1. methylated amorphous SiO2 (a model of SiOCH), with 2.8 Si-CH3 and 1.4 OH per nm², Mo(CO)6 adsorbed, 1.45 nm² cell: optB88-vdW//r2SCAN+rVV10 (remark: not checked against measurements; one patch of a glass that a learned potential made; the slab may have a lower form) ΔE_ads for the molecularly adsorbed state (negative = stable) -0.75 eV
2. oxygen vacancy near the a-HfO₂/a-InGaZnO₄ interface, 6.7 Å into the amorphous InGaZnO4 from interface 2, total charge 0, reaction: the O vacancy + H2 → 2 H on its cations: HSE06 hybrid DFT (remark: one path at one site in one model; may include a change elsewhere in the stack; the products have a lower arrangement; not checked against measurements) back-reaction barrier, E_b,rev 1.05 eV